DFT results

BeHfTe [P-3m1] was studied in r²SCAN, where its magnetic moment equals 0.0 μ_B/atom. Within HSE, ordered Ag2AuIn1.5Ga1.5O6 [C2/m] is found to have a magnetic moment of 0.0 μ_B/atom. CaEu2Ag2 [R-3] was studied in r²SCAN, where its magnetic moment equals 3.0 μ_B/atom. Within r²SCAN, Nb3Pb [P4/nmm] is found to have a magnetic moment of 0.0 μ_B/atom. K2Pt2Zn3C6 [P-3m1] was studied in r²SCAN+rVV10, where its magnetic moment equals 0.0 μ_B/atom. Cu2Hg2CdBe3Al2Te10 [C2] was studied in r²SCAN+rVV10, where its magnetic moment equals 0.0 μ_B/atom. Ba5Sb2O2 [Cmmm] was studied in r²SCAN, where its magnetic moment equals 0.0 μ_B/atom. Mn2Fe3Ge3 [P6_3/mmc] was studied in r²SCAN (remark: the magnetic order is undecided), where its magnetic moment equals 1.7 μ_B/atom. Os4Ir5 [I4/mmm] was studied in r²SCAN, where its magnetic moment equals 0.0 μ_B/atom. Within r²SCAN+U, Ni6Ga2O9 [R-3] is found to have a magnetic moment of 0.0 μ_B/atom. K2TiSi3O9 [P63/m] was studied in HSE, where its magnetic moment equals 0.0 μ_B/atom. MoO3 [P63/m] was studied in r²SCAN, where its magnetic moment equals 0.0 μ_B/atom. Pt4AlSnGe2 [Cmc2_1] was studied in r²SCAN, where its magnetic moment equals 0.0 μ_B/atom. Within r²SCAN, PtGe3O8 [Pnn2] is found to have a magnetic moment of 0.0 μ_B/atom. Within r²SCAN, orthorhombic perovskite GdGaO3 is found to have a magnetic moment of 0.0 μ_B/atom. KSr3SbO6 [C2/c] was studied in r²SCAN, where its magnetic moment equals 0.0 μ_B/atom. Within r²SCAN+rVV10, Gd2O5 [C2/m] is found to have a magnetic moment of 0.0 μ_B/atom. TaW7 [P4/mmm] was studied in r²SCAN, where its magnetic moment equals 0.0 μ_B/atom. Mn5Si [C2/m] was studied in r²SCAN, where its magnetic moment equals 0.0 μ_B/atom. ScAlO3 [P63/mmc] was studied in r²SCAN, where its magnetic moment equals 0.0 μ_B/atom. Within r²SCAN, Ta4N3 [R-3m] is found to have a magnetic moment of 0.0 μ_B/atom. Within r²SCAN+rVV10, In33Bi31O [Pm] is found to have a magnetic moment of 0.0 μ_B/atom. CsThPa2O3N3 [C2/m] was studied in r²SCAN+rVV10, where its magnetic moment equals 0.0 μ_B/atom. Cu3PdSi4O12 [Pmma] was studied in r²SCAN+U+rVV10, where its magnetic moment equals 0.0 μ_B/atom.